PBE+D3(BJ) gives the neutral Oᵢ defect in TaS₂ (R3̄m) (24-atom cell, S-rich) a formation energy of 0.23 eV.

PET-MAD-S 1.6 (machine-learned potential) predicts that the neutral V(As) defect in SC16 GaAs (Pa3̄) (32-atom cell, Ga-rich) has a formation energy of 1.90 eV.